r2SCAN+rVV10 predicts that a 5-atom Sn cluster on Si(111), with one H on each top Si atom (lowest form found, unreacted with the surface) (remark: this method missed its lab check; the intact adatom is only metastable; rests on an intact structure that is metastable against reacting with the surface) has a binding energy per atom against isolated adatoms (positive if bound) of 1.77 eV and an energy to detach one atom as an isolated adatom of 2.46 eV.